Computed values

Within r2SCAN+rVV10, Y₄FeAs₄O in R-3m is found to have a magnetic moment of 0.00 Bohr magnetons per atom.
O'-form phosphorus pentoxide was studied in DFT-r2SCAN, where its formation energy equals -2.12 eV per atom. In experiments on P4O10 (hexagonal, R3c), the formation enthalpy is -2984 kJ/mol, or -2.2091 eV/atom (single crystal, 298.15 K, relative to white phosphorus).
Within DFT-r2SCAN, HfAl₄GeSb in Pmm2 is found to have a density ρ of 5.32 g/cm3, a decomposition energy ΔEd (compound minus competing phases) of 196 meV per atom, an atomisation energy per atom of 4.01 eV per atom and a density of states at the Fermi level of 0.26 per eV per atom.
Within DFT-PBEsol, Fe₃RuAl₈ in P4₂/mnm is found to have a B0 of 163 GPa.
Within r2SCAN+U, Cu2VO3 in P21 is found to have a density ρ of 5.60 g/cm3 and a decomposition energy ΔEd (compound minus competing phases) of 35 meV per atom.
LiGeSe in P-3m1 was studied in r2SCAN+rVV10, where its B0 equals 38 GPa.
CuPtMo₂S₆ in P2/m was studied in r2SCAN+rVV10, where its density ρ equals 5.81 g/cm3, its decomposition energy ΔEd (compound minus competing phases) equals 63 meV per atom, its atomisation energy per atom equals 4.76 eV per atom and its density of states at the Fermi level equals 0.10 per eV per atom.
Fe₇Sn in Im-3m was studied in DFT-r2SCAN, where its theoretical E_gap equals 0.00 eV.
Within r2SCAN+U+rVV10, NiCoScF7 in Cc is found to have a theoretical E_gap of 4.00 eV.
Within r2SCAN+rVV10, Y₃Nb₅S₁₃ in C2/m (spin-restricted) is found to have a cell volume per atom of 19.2 A^3/atom.
Th₂SbON in I-4m2 was studied in DFT-HSE06, where its theoretical Eg^dir equals 1.01 eV.
Within DFT-r2SCAN, LaTaCuSi in Pmma is found to have a cell volume per atom of 20.4 A^3/atom.
Within DFT-r2SCAN, Ba₂Sc₂Se₅ in P-3m1 is found to have a formation energy of -1.99 eV per atom.
Within DFT (HSE06), Zn2GaMoO5 in P3m1 is found to have a HSE06 starting-point band gap for G0W0 of 1.29 eV.
Cu₂FeAlS₄ in I-42m was studied in DFT-r2SCAN, where its formation energy equals -0.73 eV per atom.
Within DFT-r2SCAN, Ti₄Mn in I4/m is found to have a density ρ of 5.25 g/cm3, an atomisation energy per atom of 4.43 eV per atom and a density of states at the Fermi level of 1.068 per eV per atom.